First-principles data

compound  space group  functional  density of states N(E) averaged over approximately E_F ± 0.2 eV [states/eV per atom]  spin polarisation of the electronic states near the Fermi level [%]  largest atomic spin magnetic moment [μB]
FeMg6Ge2  P-62m  PBEsol  0.375  -16.34  1.925